Simulation summary

Calculations on Al on Ge's site next to Y on Ge's site in α-quartz GeO2 (space group P3121) (charge 0, atom: Y with 7 O at 2.05 to 2.64 Å, part of the defect) with PBEsol ΔSCF on r²SCAN geometries (remark: such values missed their lab check, which had only other elements) yield an Y 3d XPS chemical shift vs. Y on the Ge site (q = -1) of 1.42 eV.